1. boron nitride (BN) (F-43m, No. 216), point defect C_B, charge -1, Cs symmetry: r2SCAN mean distance from C to 3 N neighbours (for the defect's C) 1.484 Å, net spin moment 0 μB